Relaxed structures from a DFT study of a C vacancy near the interface of SiO2 on 4H-SiC(1-100)

They can include metastable forms and reference structures, such as a clean host or a free molecule. Learned potentials proposed many of the starting structures, and made any amorphous part.

A periodic cell (C79H4O69Si112, charge -3, net moment 1 μB), relaxed in r2SCAN:
264
Lattice="12.3112 0 0 0 10.0772 0 -0.1149 0.7693 25.09" pbc="T T T"
C 4.599 7.192 0.147
Si 9.171 0.029 0.165
Si 7.622 5.114 0.172
Si 4.534 5.283 0.174
C 7.731 6.986 0.152
C 1.498 7.181 0.233
H 3.035 10.04 0.199
Si 10.755 5.084 0.336
Si 1.476 5.295 0.312
C 10.768 6.954 0.323
C 6.063 4.564 1.043
Si 6.175 7.775 1.041
Si 9.222 7.823 1.025
Si 3.027 2.777 1.137
C 9.153 4.494 1.107
Si 3.058 7.77 1.129
Si 12.291 2.636 1.177
Si 6.1 2.679 1.15
C 0.007 4.522 1.173
C 3.036 4.676 1.177
Si 12.269 7.76 1.168
C -0.001 9.624 1.245
C 3.043 9.628 1.217
C 6.088 9.642 1.21
Si 9.186 2.625 1.253
Si 4.579 0.195 2.037
Si 7.659 0.232 2.024
C 1.537 2.081 2.039
C 4.543 2.098 2.011
Si 1.513 0.186 2.059
Si 10.727 0.211 2.05
C 7.588 2.142 2.119
C 10.786 2.128 2.127
C 6.148 7.117 2.844
Si 6.118 5.222 2.863
Si 9.183 5.236 2.87
Si 12.281 5.205 2.938
Si 3.047 5.256 2.942
C 3.055 7.142 2.917
C 12.287 7.102 2.933
C 9.211 7.153 2.866
Si 1.513 2.709 3.816
Si 4.574 2.713 3.797
Si 7.641 2.734 3.837
Si 10.754 2.728 3.844
C 1.514 4.601 3.839
C 4.588 4.606 3.802
C 7.653 4.624 3.799
C 10.724 4.618 3.815
Si 1.509 7.756 3.814
Si 4.61 7.762 3.774
Si 7.683 7.762 3.76
Si 10.734 7.757 3.793
C 1.511 9.641 3.844
C 4.59 9.646 3.824
C 7.682 9.64 3.823
C 10.737 9.633 3.849
Si 3.053 0.189 4.711
Si 6.138 0.198 4.688
Si 9.209 0.196 4.705
Si 12.271 0.195 4.711
C -0.022 2.094 4.728
C 3.045 2.088 4.708
C 6.108 2.093 4.707
C 9.2 2.098 4.721
Si 1.505 5.235 5.607
Si 4.591 5.237 5.574
Si 10.733 5.249 5.582
Si 7.664 5.251 5.569
C 1.511 7.127 5.603
C 4.599 7.132 5.57
C 7.673 7.139 5.566
C 10.743 7.135 5.592
Si 3.042 2.712 6.471
Si 6.123 2.713 6.46
Si 9.207 2.716 6.484
Si 12.278 2.715 6.485
C 3.054 4.604 6.493
C 6.125 4.604 6.461
C 9.204 4.609 6.479
C 12.267 4.607 6.495
Si 3.056 7.755 6.476
Si 6.143 7.762 6.457
Si 9.205 7.766 6.472
Si 12.278 7.759 6.488
C -0.03 9.643 6.499
C 3.051 9.64 6.491
C 6.133 9.646 6.476
C 9.215 9.65 6.495
C 4.587 2.089 7.338
C 1.497 2.085 7.369
C 7.663 2.088 7.36
C 10.748 2.099 7.4
Si 1.506 10.259 7.374
Si 4.594 10.268 7.351
Si 7.675 10.264 7.362
Si 10.749 10.276 7.385
Si 6.124 5.238 8.223
C 6.145 7.127 8.236
Si 3.058 5.234 8.273
Si 9.211 5.243 8.25
Si 12.26 5.239 8.271
C 3.064 7.125 8.268
C 9.213 7.133 8.26
C 12.27 7.127 8.282
Si 1.487 2.703 9.129
Si 4.593 2.713 9.082
Si 7.664 2.714 9.12
C 1.491 4.596 9.148
C 7.657 4.605 9.096
Si 4.626 7.744 9.13
Si 1.512 7.756 9.135
Si 7.676 7.763 9.133
C 4.6 9.628 9.128
C 7.684 9.642 9.143
Si 10.75 2.723 9.18
C 4.611 4.602 9.165
C 10.729 4.615 9.207
Si 10.732 7.762 9.17
C 1.502 9.635 9.16
C 10.758 9.651 9.178
C 3.053 2.055 9.92
C 6.109 2.078 9.965
C 9.198 2.091 10.025
Si 3.053 10.237 10.012
Si 6.143 10.271 9.999
Si 9.209 10.287 10.048
C -0.018 2.106 10.111
Si -0.012 10.279 10.089
Si 7.651 5.244 10.836
Si 1.486 5.243 10.908
C 1.521 7.133 10.929
C 4.667 7.116 10.922
C 7.685 7.142 10.934
Si 4.651 5.225 10.968
Si 10.719 5.263 11.006
C 10.714 7.153 10.987
Si 3.037 2.702 11.608
Si 6.068 2.678 11.709
C 3.037 4.593 11.743
Si 9.208 2.687 11.79
C 9.124 4.567 11.773
Si 3.118 7.705 11.767
Si -0.033 7.77 11.803
Si 6.172 7.81 11.823
C 3.081 9.571 11.8
C 6.136 9.676 11.769
C 9.228 9.695 11.84
Si -0.016 2.751 11.917
C -0.044 4.65 11.925
C 6.209 4.555 11.857
Si 9.186 7.823 11.867
C -0.022 9.626 11.891
C 1.609 2.05 12.642
C 4.515 2.091 12.596
C 7.604 2.116 12.627
Si 7.651 10.336 12.649
C 10.735 2.085 12.719
Si 1.568 10.233 12.661
Si 4.596 10.27 12.655
Si 10.762 10.284 12.785
O 8.701 4.95 13.151
O 3.283 6.928 13.23
O 12.239 7.103 13.312
Si 2.99 5.337 13.441
Si 7.156 4.45 13.508
O 6.393 7.494 13.461
O 8.989 7.563 13.509
Si 0.086 5.504 13.6
H 10.668 2.474 13.744
O 7.311 2.844 13.893
O 2.115 2.53 13.958
Si 3.759 2.777 14.115
H 4.635 9.838 14.071
O 1.565 5.253 14.198
O 1.722 9.732 14.212
O 7.622 9.726 14.182
O 3.999 4.407 14.333
Si 7.667 8.099 14.32
O 10.822 9.843 14.379
O 11.395 5.079 14.803
O 6.647 5.126 14.857
O 4.192 2.082 15.489
Si 1.765 9.007 15.642
O 2.803 7.751 15.724
O 7.666 7.81 15.921
Si 11.196 9.406 15.89
O 0.246 8.516 15.959
Si 11.339 4.671 16.362
Si 6.11 5.164 16.369
O 5.083 6.419 16.45
O 11.029 3.083 16.464
O 9.974 8.659 16.612
O 2.282 10.097 16.746
O 11.53 0.602 16.816
Si 3.992 7.537 16.814
Si 4.191 2.845 16.911
O 5.481 3.792 16.958
O 2.954 3.871 17.098
O 0.445 4.925 17.147
O 10.12 5.439 17.076
O 4.63 9.037 17.083
Si 8.516 8.335 17.234
O 7.417 5.267 17.266
Si 11.708 2.023 17.483
O 0.949 2.419 17.714
Si 3.588 10.152 17.715
Si 1.534 3.928 17.847
O 4.167 1.579 17.933
Si 8.799 5.515 18.012
O 7.785 9.617 17.96
O 3.248 7.111 18.193
O 8.685 7.125 18.34
O 11.051 2.131 18.943
O 8.896 4.329 19.128
O 3.192 9.591 19.185
O 1.814 4.328 19.382
Si 3.352 8.007 19.547
Si 8.034 10.171 19.506
O 9.615 9.781 19.606
O 7.896 1.756 19.764
O 4.846 7.763 20.09
Si 8.549 3.223 20.311
O 11.735 8.171 20.326
O 2.11 7.582 20.456
O 7.028 9.28 20.465
Si 11.278 2.154 20.554
Si 10.681 9.356 20.754
Si 1.21 4.34 20.89
O 0.202 3.081 21.012
O 9.902 2.797 21.09
O 0.397 5.741 21.05
Si 0.634 7.35 21.077
Si 6.107 8.04 21.076
O 11.524 10.715 21.066
O 6.898 6.632 21.237
O 7.73 4.144 21.382
O 2.442 4.141 21.946
O 9.669 8.899 21.901
Si 7.784 5.598 22.155
O 9.236 6.355 22.26
O 5.426 8.324 22.494
O 0.66 7.912 22.562
Si 9.372 7.811 23.036
O 2.93 9.024 23.125
Si 2.744 4.506 23.508
Si 4.472 8.952 23.628
O 4.094 5.416 23.744
O 7.323 5.366 23.693
Si 1.401 8.823 23.667
O 0.715 10.305 23.689
O 5.017 10.49 23.729
O 7.958 8.073 23.812
O 1.456 5.422 23.893
H 10.699 5.365 24.035
O 10.68 7.962 23.967
O 7.706 10.745 24.124
O 10.418 10.716 24.165
Si 11.916 0.984 24.642
Si 6.228 1.061 24.624
O 2.854 3.257 24.569
O 12.178 2.62 24.791
O 5.991 2.687 24.77
O 9.081 2.559 24.979

A periodic cell (C79H4O69Si112, charge -2), relaxed in r2SCAN:
264
Lattice="12.3112 0 0 0 10.0772 0 -0.1149 0.7693 25.09" pbc="T T T"
Si 7.666 5.216 0.222
Si 4.561 5.301 0.194
C 7.84 7.13 0.243
C 1.548 7.183 0.241
C 4.671 7.215 0.184
H 3.07 10.029 0.182
Si 10.776 5.106 0.338
Si 1.494 5.293 0.324
C 10.821 6.957 0.359
Si 3.031 2.774 1.135
C 6.097 4.604 1.061
C 9.167 4.581 1.149
Si 3.096 7.775 1.141
Si 6.243 7.808 1.097
C 12.187 9.619 1.129
Si 12.27 2.616 1.177
Si 6.119 2.714 1.155
Si 9.196 2.74 1.208
C 0.012 4.516 1.18
C 3.055 4.675 1.188
Si 12.302 7.77 1.161
C 3.071 9.641 1.211
C 6.275 9.679 1.226
Si 9.369 7.802 1.263
Si 10.219 10.091 1.726
Si 1.443 0.175 2.009
Si 4.641 0.213 2.032
C 1.53 2.073 2.036
C 4.565 2.111 2.009
C 10.706 2.071 2.037
C 7.627 2.161 2.085
Si 7.818 0.262 2.186
Si 6.125 5.226 2.888
Si 9.19 5.211 2.934
Si 12.277 5.195 2.941
C 3.065 7.137 2.929
C 6.162 7.123 2.884
C 12.285 7.097 2.937
Si 3.05 5.25 2.951
C 9.209 7.069 2.999
Si 1.503 2.692 3.807
Si 4.575 2.709 3.799
Si 7.651 2.719 3.835
Si 10.728 2.663 3.781
C 1.513 4.589 3.842
C 4.59 4.602 3.815
C 7.645 4.599 3.828
C 10.733 4.569 3.824
Si 1.503 7.745 3.809
Si 7.68 7.746 3.828
Si 10.737 7.748 3.832
Si 4.612 7.758 3.788
C 1.481 9.626 3.805
C 4.589 9.644 3.819
C 10.678 9.598 3.805
C 7.639 9.624 3.927
Si 12.216 0.164 4.642
Si 3.026 0.181 4.679
Si 6.114 0.185 4.729
Si 9.21 0.162 4.723
C 3.04 2.078 4.702
C 6.107 2.08 4.705
C 9.195 2.069 4.722
C 12.27 2.066 4.697
Si 1.5 5.22 5.607
Si 4.588 5.227 5.584
Si 7.66 5.231 5.592
Si 10.735 5.215 5.585
C 1.508 7.115 5.609
C 4.597 7.123 5.586
C 7.664 7.119 5.618
C 10.746 7.101 5.623
Si 3.035 2.7 6.464
Si 6.118 2.701 6.46
Si 9.205 2.696 6.478
Si 12.265 2.692 6.46
C 3.048 4.592 6.5
C 6.116 4.591 6.479
C 9.202 4.587 6.492
C 12.266 4.584 6.5
Si 3.05 7.74 6.475
Si 6.13 7.747 6.481
Si 9.211 7.742 6.492
Si 12.27 7.741 6.49
C 3.033 9.628 6.478
C 6.111 9.631 6.513
C 9.206 9.627 6.527
C 12.263 9.627 6.477
C 4.578 2.075 7.337
C 1.486 2.074 7.358
C 7.658 2.076 7.362
C 10.745 2.081 7.401
Si 1.485 10.256 7.352
Si 4.572 10.256 7.358
Si 7.665 10.257 7.373
Si 10.744 10.257 7.386
Si 6.117 5.222 8.236
Si 3.047 5.219 8.277
Si 9.204 5.223 8.259
Si 12.256 5.219 8.271
C 3.055 7.114 8.277
C 6.137 7.113 8.262
C 9.206 7.115 8.284
C 12.269 7.113 8.294
Si 1.478 2.692 9.119
Si 4.584 2.7 9.08
Si 7.658 2.702 9.119
C 7.65 4.59 9.108
Si 1.505 7.739 9.15
Si 4.613 7.729 9.146
C 4.582 9.613 9.137
Si 10.745 2.707 9.178
C 1.483 4.583 9.156
C 4.601 4.59 9.178
C 10.723 4.599 9.218
Si 7.671 7.744 9.156
Si 10.727 7.744 9.183
C 1.49 9.626 9.155
C 7.671 9.629 9.161
C 10.752 9.633 9.185
C 3.042 2.043 9.921
C 6.102 2.066 9.968
C 9.19 2.074 10.029
Si 3.046 10.223 10.007
Si 6.119 10.258 9.998
Si 9.211 10.267 10.048
C -0.021 2.093 10.116
Si -0.031 10.266 10.082
Si 7.643 5.231 10.847
Si 1.477 5.231 10.916
C 1.512 7.122 10.94
C 4.657 7.11 10.943
Si 4.641 5.216 10.982
Si 10.713 5.253 11.017
C 7.675 7.129 10.953
C 10.707 7.146 11.006
Si 3.027 2.695 11.612
Si 6.062 2.672 11.713
Si 9.203 2.681 11.793
C 3.026 4.583 11.753
C 9.117 4.558 11.781
Si 3.101 7.693 11.78
Si -0.035 7.759 11.815
Si 6.167 7.797 11.84
C 3.063 9.565 11.803
C 6.129 9.671 11.774
C 9.215 9.689 11.85
Si -0.022 2.75 11.925
C 6.201 4.546 11.867
C -0.052 4.645 11.937
Si 9.171 7.811 11.883
C -0.026 9.622 11.893
C 4.508 2.087 12.597
C 7.597 2.113 12.637
C 1.604 2.046 12.655
C 10.727 2.084 12.723
Si 1.56 10.219 12.692
Si 4.582 10.272 12.656
Si 7.642 10.325 12.678
Si 10.756 10.288 12.796
O 8.696 4.938 13.158
O 3.269 6.923 13.242
O 12.239 7.103 13.325
Si 7.151 4.443 13.522
Si 2.981 5.33 13.453
O 6.377 7.496 13.478
O 8.97 7.562 13.524
Si 0.076 5.503 13.618
H 10.659 2.477 13.747
O 7.306 2.831 13.895
O 2.115 2.516 13.961
Si 3.759 2.772 14.125
H 4.614 9.822 14.065
O 1.556 5.24 14.206
O 1.714 9.724 14.232
O 7.605 9.722 14.2
O 3.997 4.4 14.334
Si 7.651 8.092 14.346
O 10.822 9.834 14.379
O 11.38 5.095 14.816
O 6.652 5.119 14.871
O 4.196 2.079 15.495
O 2.793 7.745 15.746
Si 1.759 9.002 15.671
O 7.649 7.819 15.945
Si 11.187 9.414 15.904
O 0.236 8.521 15.976
Si 11.335 4.683 16.378
Si 6.113 5.165 16.387
O 11.03 3.094 16.456
O 5.08 6.416 16.454
O 9.958 8.671 16.611
O 11.517 0.616 16.821
Si 3.993 7.534 16.832
O 2.281 10.099 16.76
Si 4.194 2.846 16.921
O 5.487 3.788 16.963
O 2.957 3.872 17.096
O 10.121 5.447 17.103
O 4.63 9.036 17.085
O 0.448 4.933 17.151
O 7.42 5.273 17.283
Si 8.507 8.355 17.255
Si 11.706 2.04 17.485
O 0.95 2.426 17.711
Si 3.593 10.153 17.727
O 4.171 1.58 17.939
Si 1.537 3.934 17.852
Si 8.798 5.532 18.037
O 7.788 9.647 17.975
O 3.264 7.11 18.218
O 8.678 7.145 18.355
O 11.05 2.18 18.942
O 8.893 4.364 19.17
O 3.204 9.594 19.197
O 1.824 4.34 19.383
Si 8.046 10.203 19.523
Si 3.361 8.013 19.569
O 9.621 9.786 19.613
O 7.916 1.788 19.807
O 4.857 7.776 20.115
Si 8.58 3.256 20.358
O 11.72 8.152 20.373
O 2.114 7.599 20.474
O 7.037 9.311 20.478
Si 11.31 2.167 20.551
Si 10.697 9.376 20.758
Si 1.237 4.349 20.899
O 0.233 3.087 21.022
O 11.588 10.714 20.995
O 9.936 2.798 21.113
O 0.417 5.744 21.075
Si 0.643 7.352 21.106
Si 6.135 8.054 21.076
O 6.958 6.662 21.221
O 7.815 4.193 21.468
O 2.477 4.16 21.95
O 9.684 9.004 21.943
Si 7.83 5.671 22.198
O 9.258 6.47 22.351
O 5.493 8.31 22.517
O 0.691 7.919 22.595
Si 9.377 7.938 23.098
O 3.016 9.012 23.141
Si 2.771 4.522 23.514
O 0.851 10.335 23.65
O 10.617 1.05 23.664
O 7.325 5.519 23.734
Si 1.478 8.825 23.672
Si 4.554 8.947 23.655
O 4.115 5.445 23.763
O 5.153 10.472 23.761
O 1.475 5.423 23.905
O 7.983 8.244 23.902
O 7.84 0.907 24.033
H 10.694 5.401 24.032
O 10.652 8.174 24.058
Si 12.028 1.054 24.528
Si 6.33 1.117 24.634
Si 9.321 1.389 24.638
O 2.896 3.266 24.568
O 9.109 3.035 24.72
O -0.012 2.67 24.771
O 6.021 2.724 24.771

A periodic cell (C79H4O69Si112, charge -2), relaxed in r2SCAN:
264
Lattice="12.3112 0 0 0 10.0772 0 -0.1149 0.7693 25.09" pbc="T T T"
C 4.6 7.192 0.146
Si 9.168 0.03 0.155
Si 7.623 5.115 0.169
Si 4.534 5.283 0.17
C 7.733 6.988 0.151
C 1.499 7.181 0.233
H 3.036 10.04 0.201
Si 10.756 5.085 0.333
Si 1.477 5.296 0.309
C 10.768 6.955 0.323
C 6.064 4.565 1.044
Si 6.176 7.776 1.036
Si 9.224 7.825 1.022
Si 6.101 2.681 1.147
Si 3.028 2.779 1.133
C 9.154 4.494 1.107
Si 3.058 7.77 1.124
Si 12.292 2.637 1.173
C 0.008 4.523 1.173
C 3.037 4.677 1.178
Si 12.271 7.76 1.164
C -0.001 9.624 1.246
C 3.044 9.627 1.219
C 6.089 9.643 1.21
Si 9.187 2.626 1.252
Si 4.58 0.198 2.034
Si 7.661 0.232 2.021
C 1.538 2.082 2.039
C 4.544 2.099 2.011
Si 1.513 0.187 2.055
Si 10.727 0.21 2.051
C 7.589 2.142 2.119
C 10.787 2.128 2.126
C 6.15 7.118 2.845
Si 6.119 5.222 2.859
Si 9.184 5.237 2.866
Si 12.282 5.205 2.935
Si 3.048 5.256 2.938
C 3.057 7.143 2.918
C 12.289 7.102 2.934
C 9.213 7.154 2.868
Si 1.513 2.71 3.811
Si 4.576 2.714 3.791
Si 7.643 2.735 3.832
Si 10.756 2.729 3.839
C 1.515 4.602 3.841
C 4.589 4.606 3.803
C 7.654 4.625 3.8
C 10.725 4.619 3.816
Si 1.511 7.757 3.81
Si 4.612 7.762 3.769
Si 7.684 7.763 3.755
Si 10.736 7.758 3.788
C 1.512 9.641 3.845
C 4.591 9.648 3.826
C 7.683 9.639 3.825
C 10.739 9.634 3.855
Si 3.052 0.19 4.705
Si 6.142 0.199 4.681
Si 9.208 0.197 4.7
Si 12.275 0.196 4.706
C -0.021 2.094 4.729
C 3.047 2.088 4.707
C 6.109 2.094 4.707
C 9.202 2.098 4.721
Si 1.506 5.235 5.604
Si 4.593 5.237 5.57
Si 10.735 5.249 5.578
Si 7.666 5.252 5.565
C 1.513 7.128 5.607
C 4.601 7.132 5.571
C 7.676 7.141 5.569
C 10.745 7.135 5.593
Si 3.044 2.714 6.465
Si 6.124 2.716 6.454
Si 9.21 2.718 6.478
Si 12.279 2.718 6.48
C 3.055 4.605 6.495
C 6.125 4.606 6.462
C 9.206 4.611 6.48
C 12.267 4.609 6.497
Si 3.061 7.752 6.47
Si 6.143 7.76 6.451
Si 9.21 7.764 6.466
Si 12.277 7.757 6.483
C -0.026 9.642 6.503
C 3.049 9.64 6.494
C 6.135 9.645 6.478
C 9.214 9.649 6.498
C 4.589 2.089 7.335
Si 4.596 10.269 7.346
C 1.499 2.09 7.367
C 7.665 2.092 7.358
C 10.751 2.101 7.401
Si 1.506 10.271 7.37
Si 7.675 10.275 7.357
Si 10.751 10.277 7.381
Si 6.126 5.236 8.221
Si 9.209 5.241 8.248
C 6.148 7.128 8.238
Si 3.056 5.232 8.272
Si 12.262 5.237 8.27
C -0.037 7.129 8.285
C 3.063 7.126 8.271
C 9.212 7.135 8.262
Si 1.489 2.707 9.124
Si 4.594 2.713 9.076
Si 7.665 2.717 9.114
C 7.657 4.606 9.098
Si 4.626 7.742 9.131
Si 1.513 7.752 9.145
Si 7.678 7.759 9.139
C 4.6 9.625 9.126
C 7.682 9.644 9.145
Si 10.751 2.723 9.178
C 1.49 4.598 9.151
C 4.611 4.603 9.168
C 10.728 4.615 9.211
Si 10.731 7.759 9.172
C 1.503 9.639 9.162
C 10.757 9.648 9.176
C 3.054 2.056 9.92
C 6.111 2.079 9.963
C 9.197 2.089 10.025
Si 3.063 10.235 10.004
Si 6.132 10.272 9.99
Si 9.218 10.282 10.04
C -0.014 2.106 10.113
Si -0.023 10.278 10.079
Si 7.65 5.243 10.838
Si 1.485 5.243 10.911
C 1.519 7.134 10.935
C 4.667 7.121 10.928
C 7.683 7.142 10.936
Si 4.65 5.228 10.972
Si 10.719 5.266 11.01
C 10.713 7.159 10.993
Si 3.037 2.706 11.61
Si 6.07 2.683 11.709
C 3.036 4.594 11.746
Si 9.21 2.693 11.791
C 9.123 4.57 11.775
Si 3.112 7.704 11.771
Si -0.03 7.769 11.808
Si 6.176 7.808 11.827
C 3.076 9.575 11.797
C 6.14 9.682 11.766
C 9.222 9.701 11.839
Si -0.016 2.76 11.922
C 6.209 4.556 11.858
C -0.045 4.655 11.928
Si 9.178 7.823 11.869
C -0.019 9.632 11.886
C 1.612 2.057 12.649
C 4.517 2.097 12.595
C 7.605 2.122 12.634
C 10.735 2.094 12.72
Si 1.568 10.229 12.684
Si 4.593 10.282 12.651
Si 7.651 10.333 12.673
Si 10.762 10.296 12.789
O 8.7 4.949 13.152
O 3.285 6.932 13.23
O 12.236 7.108 13.316
Si 2.991 5.341 13.446
Si 7.155 4.453 13.516
O 6.385 7.5 13.462
O 8.979 7.567 13.508
Si 0.082 5.508 13.61
H 10.666 2.484 13.745
O 7.311 2.842 13.89
O 2.121 2.526 13.955
Si 3.765 2.78 14.123
H 4.628 9.83 14.059
O 1.564 5.256 14.195
O 1.719 9.732 14.223
O 7.613 9.724 14.193
O 4.002 4.408 14.329
Si 7.66 8.093 14.334
O 10.82 9.829 14.366
O 11.389 5.078 14.803
O 6.646 5.126 14.86
O 4.197 2.081 15.49
O 2.799 7.748 15.725
Si 1.761 9.003 15.658
O 7.657 7.805 15.928
Si 11.189 9.403 15.89
O 0.239 8.512 15.955
Si 11.335 4.671 16.368
Si 6.109 5.165 16.379
O 5.077 6.416 16.446
O 11.024 3.084 16.461
O 9.962 8.659 16.599
O 11.524 0.607 16.798
Si 3.989 7.534 16.82
O 2.278 10.096 16.753
Si 4.192 2.842 16.919
O 5.483 3.788 16.956
O 2.953 3.866 17.092
O 0.447 4.925 17.14
O 10.118 5.442 17.076
O 4.626 9.034 17.081
Si 8.512 8.335 17.243
O 7.418 5.271 17.268
Si 11.705 2.022 17.48
O 0.947 2.418 17.703
Si 3.587 10.148 17.724
Si 1.533 3.925 17.845
O 4.168 1.575 17.934
Si 8.8 5.514 18.019
O 7.782 9.617 17.96
O 3.245 7.108 18.196
O 8.687 7.125 18.344
O 11.052 2.123 18.94
O 8.897 4.327 19.13
O 3.192 9.585 19.19
O 1.813 4.324 19.378
Si 8.034 10.17 19.509
Si 3.351 8.001 19.554
O 9.614 9.774 19.602
O 7.897 1.754 19.765
O 4.848 7.758 20.089
Si 8.551 3.219 20.314
O 11.734 8.165 20.325
O 2.111 7.577 20.462
O 7.028 9.277 20.466
Si 11.28 2.148 20.553
Si 10.681 9.351 20.752
Si 1.21 4.335 20.888
O 0.204 3.075 21.009
O 9.905 2.792 21.089
O 0.396 5.735 21.05
Si 0.632 7.343 21.077
Si 6.109 8.036 21.075
O 11.525 10.709 21.064
O 6.901 6.629 21.238
O 7.733 4.141 21.386
O 2.443 4.138 21.943
O 9.67 8.9 21.902
Si 7.785 5.595 22.155
O 9.237 6.351 22.265
O 5.428 8.321 22.494
O 0.656 7.908 22.564
Si 9.373 7.809 23.034
O 2.929 9.021 23.124
Si 2.745 4.503 23.503
Si 4.472 8.951 23.623
O 4.095 5.414 23.745
O 7.322 5.364 23.694
Si 1.4 8.82 23.662
O 0.715 10.303 23.691
O 5.014 10.49 23.73
O 7.96 8.076 23.814
O 1.457 5.419 23.894
H 10.701 5.363 24.034
O 10.68 7.963 23.968
O 7.704 10.746 24.124
O 10.418 10.716 24.169
Si 11.918 0.984 24.64
Si 6.225 1.062 24.621
O 2.855 3.256 24.57
O 12.179 2.62 24.792
O 5.99 2.688 24.77
O 9.081 2.557 24.98
